Computed values

an O vacancy near the interface of amorphous SiO2 on amorphous InGaZnO4 (model 2) (5.7 Å into the amorphous SiO2 from interface 2) was studied in DFT-HSE06 (remark: one site in one model; shallow levels aren't counted), where its stable charge state q at E_F = E_V (amorphous InGaZnO4) equals 2 e and its stable charge q with the Fermi energy at the amorphous InGaZnO4 conduction-band edge equals 0.00 e.